DFT results

FeMn3Pt4 (P4/mmm, No. 123)
functional: DFT (PBEsol)
remark: not the ground state
volume: 14.1 Å³ per atom